ZrHfCo4Si4 (space group C2/m), (010) surface, thickness t = 3.7 Å
functional: DFT (PBE)
surface energy: 2.33 J/m²

Al2AsSb (space group R3m), (11-20) surface, thickness t = 4.2 Å
functional: PBEsol+D3(BJ)
remark: doubtful: it includes the strain energy of another functional's geometry
surface energy: 0.76 J/m²

bcc Fe (space group Im-3m), (111) surface, thickness t = 4.9 Å
functional: PW91
remark: doubtful: it includes the strain energy of another functional's geometry
surface energy: 2.94 J/m²
experiment: Fe (Im-3m): mean surface energy 2 J/m²

hexagonal Ni2P, (10-10) surface, thickness t = 5.0 Å
functional: DFT (r2SCAN)
remark: doubtful: it includes the strain energy of another functional's geometry
surface energy: 1.45 J/m²